When an O vacancy near the interface of HfO2 on Si(001) (1.1 Å into the amorphous HfO2 from interface 1, the upper (001) face of Si against HfO2, total charge 0, reaction: the O vacancy + H2 → 2 H on its cations) is calculated with r2SCAN+rVV10 (remark: one path at one site in one model; the bonds that change differ from those named; the reactants have a lower arrangement; not checked against measurements), the IS energy referenced to the separated reactants, neutral site and gas-phase H₂ is 0.30 eV.

When an O vacancy near the interface of La-doped HfO2/SiO2 on Si(001) (1.8 Å into the amorphous HfO2 from interface 2, the first interface of SiO2 with HfO2, total charge 0, reaction: among the atoms of the O vacancy + H2, a step that breaks La-H, Hf-H and Hf-H and forms La-H, Hf-H and Hf-H) is calculated with RPBE (remark: one path at one site in one model; not checked against measurements), the IS energy referenced to the separated reactants, neutral site and gas-phase H₂ is -0.93 eV and the final-state energy relative to the isolated neutral site and gas-phase H₂ is -0.93 eV.